| Formula | Case | Method | Remark | Result |
|---|---|---|---|---|
| reaction Mo((CH3)3CN)2(N(CH3)2)2* → Mo(CH3C(CH2)(CH3)N)((CH3)3CN)(N(CH3)2)2* + H* on Si-terminated tetragonal MoSi2(112) precovered with 4.8 H per nm² | 1.65 nm² cell | harmonic transition-state theory on RPBE//rev-vdW-DF2 | may be too fast, as any rise to the separated fragments isn't counted; the reactant is unbound in this method, so this means little | log10 of the forward rate constant in s⁻¹ (200 °C) -5.8; log10 of the forward rate constant in s⁻¹ (300 °C) -2.5; log10 of the forward rate constant in s⁻¹ (400 °C) -0.2 |
| HfSi(210) surface step from H2O* + I* to HI* + OH* (reaction on the Si-terminated slab, bulk cell b < c < a) | - | harmonic transition-state theory on r²SCAN+rVV10//rev-vdW-DF2 | the same calculation in rev-vdW-DF2 missed its lab check on barriers; a lower minimum lies just before the saddle | log10 of the forward rate constant in s⁻¹ (200 °C, per site at unit coverages) 2.2; log10 of the forward rate constant in s⁻¹ (300 °C, per site at unit coverages) 4.0; log10 of the forward rate constant in s⁻¹ (400 °C, per site at unit coverages) 5.3 |
| reaction Sc(acac)3* + H* → Sc(acac)2* + Hacac* on Al/Sc-terminated Al3Sc(111) precovered with 6.9 H per nm² | 2.03 nm² cell, Hacac: acetylacetone (enol), acac: acetylacetonate | harmonic transition-state theory on RPBE//rev-vdW-DF2 | the saddle has no imaginary mode on a rigid slab; the layer rearranges into a higher form than its reference, and a lower one may exist; the search may have missed a lower arrangement of the layer; the barrier may be too low, as DFT didn't follow the whole path; DFT didn't follow the whole path; may be too fast, as any rise to the separated fragments isn't counted | log10 of the forward rate constant in s⁻¹ (200 °C, per site at unit coverages) -13.5; log10 of the forward rate constant in s⁻¹ (300 °C, per site at unit coverages) -8.9; log10 of the forward rate constant in s⁻¹ (400 °C, per site at unit coverages) -5.7 |
| the reaction C2* → 2 C* on Al/Cu-terminated η2-CuAl(001) (axes b < c < a) | - | harmonic transition-state theory on r²SCAN+rVV10//rev-vdW-DF2 | the same calculation in rev-vdW-DF2 missed its lab check on barriers; the surface itself rearranges | log10 of the forward rate constant in s⁻¹ (200 °C) -18.1; log10 of the forward rate constant in s⁻¹ (300 °C) -12.7; log10 of the forward rate constant in s⁻¹ (400 °C) -8.9; log10 of the backward rate constant in s⁻¹ (300 °C, per site at unit coverages) -2.6 |
| the reaction AlF2I* → AlF2* + I* on Al-terminated Ni2Al3(10-11) | - | harmonic transition-state theory on rev-vdW-DF2 | this method missed its lab check on barriers | log10 of the forward rate constant in s⁻¹ (200 °C) 10.1; log10 of the forward rate constant in s⁻¹ (300 °C) 10.6; log10 of the forward rate constant in s⁻¹ (400 °C) 10.9; log10 of the backward rate constant in s⁻¹ (300 °C, per site at unit coverages) 10.3; log10 of the reaction probability per collision from the gas (300 °C) 0.0 |
| elementary step Mo(acac)3* → Mo(CH3C(O)CC(CH3)O)(acac)2* + H* on Mo(110) with 11.4 Si nm⁻² preadsorbed | 1.75 nm² cell, acac: acetylacetonate | harmonic transition-state theory on rev-vdW-DF2 | this method missed its lab check on clean surfaces' barriers; may be too fast, as any rise to the separated fragments isn't counted | log10 of the forward rate constant in s⁻¹ (200 °C) 6.5; log10 of the forward rate constant in s⁻¹ (300 °C) 7.7; log10 of the forward rate constant in s⁻¹ (400 °C) 8.6; log10 of the reaction probability per collision from the gas (300 °C) -0.2 |
| dissociation step *SiH3SiH2 → *SiH3 + *SiH2 on the (0001) facet of Ti5Si3 terminated by both Si and Ti | - | harmonic transition-state theory on r²SCAN+rVV10//rev-vdW-DF2 | the same calculation in rev-vdW-DF2 missed its lab check on barriers; run without spin, with rev-vdW-DF2's change with spin added; the program warned about an electronic state; an earlier saddle may be higher | log10 of the forward rate constant in s⁻¹ (200 °C) 6.4; log10 of the forward rate constant in s⁻¹ (300 °C) 7.6; log10 of the forward rate constant in s⁻¹ (400 °C) 8.4; log10 of the backward rate constant in s⁻¹ (300 °C, per site at unit coverages) -1.0 |
| the reaction MoOI2* → MoOI* + I* on Si-terminated Mo5Si3(110) | - | harmonic transition-state theory on rev-vdW-DF2 | this method missed its lab check on barriers; the barrier may be too low, as DFT didn't follow the whole path | log10 of the forward rate constant in s⁻¹ (200 °C) 2.5; log10 of the forward rate constant in s⁻¹ (300 °C) 4.4; log10 of the forward rate constant in s⁻¹ (400 °C) 5.7; log10 of the backward rate constant in s⁻¹ (300 °C, per site at unit coverages) 2.9 |
| reaction Si2H6* → 2 SiH3* on Si-terminated IrSi(011) (axes b < a < c) precovered with 4.4 PF3 per nm² | 1.57 nm² cell | harmonic transition-state theory on r²SCAN+rVV10//rev-vdW-DF2 | the same calculation in rev-vdW-DF2 missed its lab check on clean surfaces' barriers; only an estimate, as no saddle converged; further bonds break past the saddle | log10 of the forward rate constant in s⁻¹ (200 °C) -2.0; log10 of the forward rate constant in s⁻¹ (300 °C) 0.1; log10 of the forward rate constant in s⁻¹ (400 °C) 1.7; log10 of the reaction probability per collision from the gas (300 °C, if the layer doesn't block it) -12.3 |
| reaction CH3OH* → CH3O* + H* on Ru(0001) precovered with 2.9 TMM per nm² | 1.02 nm² cell, tmm: trimethylenemethane | harmonic transition-state theory on r²SCAN+rVV10//rev-vdW-DF2 | the same calculation in rev-vdW-DF2 missed its lab check on clean surfaces' barriers | log10 of the forward rate constant in s⁻¹ (200 °C) 4.8; log10 of the forward rate constant in s⁻¹ (300 °C) 5.8; log10 of the forward rate constant in s⁻¹ (400 °C) 6.5; log10 of the backward rate constant in s⁻¹ (300 °C, per site at unit coverages) 1.0; log10 of the reaction probability per collision from the gas (300 °C, if the layer doesn't block it) -6.6 |
| reaction Ru(acac)2(CO)2* → Ru(acac)(CO)2* + acac* on Al-terminated RuAl(100) | acac: acetylacetonate | harmonic transition-state theory on rev-vdW-DF2 | this method missed its lab check on barriers; the barrier may be far too high, as the path may not begin at the reactant's lowest pose | log10 of the forward rate constant in s⁻¹ (200 °C) 3.3; log10 of the forward rate constant in s⁻¹ (300 °C) 5.1; log10 of the forward rate constant in s⁻¹ (400 °C) 6.3 |
| the reaction Ni(CH2CHCH2)(Cp)* → Ni(cyclo[CCHCHCHCH])(CH2CHCH2)* + H* on Al-terminated NiAl(100) | - | harmonic transition-state theory on RPBE//rev-vdW-DF2 | - | log10 of the forward rate constant in s⁻¹ (200 °C) 2.0; log10 of the forward rate constant in s⁻¹ (300 °C) 4.0; log10 of the forward rate constant in s⁻¹ (400 °C) 5.4; log10 of the reaction probability per collision from the gas (300 °C) 0.0 |